First-principles data

Crystal; Symmetry; System; Theory; Remark; Work function φ [eV]
cubic IrTiZn2; F-43m; (110) surface plane, film thickness 6.5 Å; HSE06; doubtful: the cell's symmetry or starting geometry may have kept it from a lower structure; 4.5